Simulation summary

compound, case, method, remark, result
"Ge(110), with one H on each top Ge atom", "etch step (*Ge)(*GeH)2GeCl + H2O(g) → (*Ge)(*GeH)GeCl(OH) + *GeH2 (H2O breaking the Ge-Ge chain bond), 1.36 nm² cell", HSE06-D3(BJ)//r²SCAN+rVV10, r2SCAN+rVV10 missed its lab check on barriers, barrier height ΔE‡ above the adsorbed pre-reaction complex 2.61 eV; TS energy relative to isolated reactants 2.40 eV; E_a (reverse) 1.05 eV
α-cristobalite SiO2(101) with 4.9 single silanols per nm², "reaction O-Mn(iPr-amd)* + H2O + H2O → O-Mn(OH)* + HiPr-amd + H2O (co-reactant's ligand exchange; following O-H* + Mn(iPr-amd)2 → O-Mn(iPr-amd)* + HiPr-amd; the grafted Mn is bonded to one O and one OH of the surface; iPr-amd = N,N'-diisopropylacetamidinato), 1.63 nm² cell", HSE06-D3(BJ)//r²SCAN+rVV10, r2SCAN+rVV10 missed its lab check on barriers; a barrierless path may exist; a lower path may exist, "ΔE‡ (from the adsorbed state) 0.53 eV; E_TS relative to separated reactants -0.72 eV; reverse barrier height with respect to the products in their adsorbed state 0.65 eV; overall activation energy, largest rise from any state to a later one, with desorption included 2.14 eV"
Si(110) surface with each topmost Si atom bonded to one H atom, "etch step (*Si)(*SiH)2SiF + HF(g) + H2O(g) → (*Si)(*SiH)SiF2 + *SiH2 + H2O(g) (HF breaking the Si-Si chain bond, with H2O as the proton's relay), 1.25 nm² surface cell", RPBE//r²SCAN+rVV10, r2SCAN+rVV10 missed its lab check on barriers; a lower path may exist, barrier height ΔE‡ above the adsorbed pre-reaction complex 2.16 eV; TS energy relative to isolated reactants 1.78 eV; energy barrier for the back reaction from the adsorbed product complex 1.57 eV
β-Si₃N₄(0001) with surface Si-H and NH densities of 6.0 and 6.0 nm⁻², "etch step (*N)2(*NH)SiH + HF(g) + NH3(g) → (*N)(*NH)SiHF + *NH + NH3(g) (HF breaking the Si-N back bond (to *N), with NH3 as the proton's relay), 1.50 nm² surface cell", HSE06-D3(BJ)//r²SCAN+rVV10, r2SCAN+rVV10 missed its lab check on barriers, barrier height ΔE‡ above the adsorbed pre-reaction complex 1.16 eV; TS energy relative to isolated reactants 0.07 eV; energy barrier for the back reaction from the adsorbed product complex 0.33 eV
hydroxylated alpha-Al₂O₃ (0001) surface with 15.3 bridging OH groups per square nanometre, "reaction O-H* + O-Co(C5H5)* → (O)2Co* + CpH (later ligand exchange; following O-H* + CoCp2 → O-Co(C5H5)* + CpH; the grafted Co is bonded to one O and two OH of the surface), 1.37 nm² surface cell", rev-vdW-DF2//r²SCAN+rVV10, r2SCAN+rVV10 missed its lab check on barriers; a spin crossing wasn't calculated; the reference surface isn't in its lowest form; the surface rearranged as it relaxed, "reaction barrier, largest energy increase from a minimum to a saddle 1.59 eV"